compound & symmetry & system & functional & m$_e$* [m_e] \\
\hline
K3Cu3As2 & R-3m & -1.5% biaxial strain in the (0001) plane & DFT-LDA & 0.25 \\